Computed values

Calculations on Ga2PdV (P4/mmm) with DFT-r2SCAN yield an average imaginary part of the interband relative permittivity (800–2500 nm) of 31.